Computed values

PBEsol+D3(BJ) run on MgZnCd2Te3Se (space group Cm) (remark: doubtful: it includes the strain energy of another functional's geometry) finished: enthalpy of mixing ΔH_mix from the Cm end members MgZnCd2Te4 and MgZnCd2Se4 = 10.23 meV atom⁻¹